- Ga on AlGaSb2(001): r2SCAN interfacial energy σ 0.490 J/m²
- Ti5Si3 on CdZnTe2(001): r2SCAN interfacial energy σ 0.723 J/m²
- Y on GaP(001): r2SCAN interfacial energy σ -3.40 J/m²
- Hf on InP(110): r2SCAN interfacial energy σ -1.68 J/m²
- TiGe2 on GaAs(001): r2SCAN interfacial energy σ 0.863 J/m²
- NbSi2/InGaP2(001): r2SCAN interfacial energy σ 1.27 J/m²
- Be/Si(111): r2SCAN interfacial energy σ 1.28 J/m²
- Ni3Si/Ge(111): r2SCAN interfacial energy σ 0.837 J/m²
- WSi2/CdS(10-10): r2SCAN interfacial energy σ 1.65 J/m²
- Ta on AlP(001): r2SCAN interfacial energy σ -0.310 J/m²
- Ru2Si/ZnS(110): r2SCAN interfacial energy σ 1.49 J/m²
- Sm on InP(001): r2SCAN interfacial energy σ -3.92 J/m²
- PdSi/GaAs(100): r2SCAN interfacial energy σ 0.829 J/m²
- Ti/ZnSe(001): r2SCAN interfacial energy σ -0.444 J/m²
- RhGe/ZnS(001): r2SCAN interfacial energy σ 1.33 J/m²
- NiGa/Ga2AsSb(001): r2SCAN interfacial energy σ 0.755 J/m²